HSE06 gives HfWSi (P-62m) a calculated band gap of 0.00 eV.
HSE06 predicts that Pb3Nb2O8 (R-3m) has a calculated band gap of 4.15 eV. As measured, Pb3Nb2O8 (phase not stated) has a band gap of 2.72 eV.